Calculated properties

At the r2SCAN+rVV10 level, the reaction OH* + H* → H2O(g) (recombinative desorption) at two neighbouring top atoms (In-OH and In-H) on H-passivated InN(0001), except at the reaction site (H coverage of 3/4 monolayer, surface supercell of 1.30 nm²) (remark: the surface rearranged as it relaxed) shows a O-H distance at the transition state (a bond that the reaction forms) of 1.47 Å, a In-H distance at the transition state (a bond that the reaction breaks) of 1.89 Å, a In-O distance at the transition state (a bond that the reaction breaks) of 2.12 Å and a lower bound on the transition state's imaginary frequency of 1080 cm-1.
According to r2SCAN+rVV10, the etch step *OH + *OH → *O + H2O(g) (H2O forming from OH and a neighbouring OH; once the site has reacted with 2 HCl) on pristine anatase TiO2(001) (surface unit cell of 1.28 nm²) (remark: the reference surface relaxed to a lower form; the saddle covers only a later part of the step; the surface is metastable, as it has a lower form) has a O-H distance at the transition state (a bond that the reaction forms) of 1.32 Å, a O-H distance at the transition state (a bond that the reaction breaks) of 1.12 Å, a O-Ti distance at the transition state (a bond that the reaction breaks, shorter of two) of 1.97 Å, a O-Ti distance at the transition state (a bond that the reaction breaks, longer of two) of 5.08 Å and a lower bound on the transition state's imaginary frequency of 816 cm-1.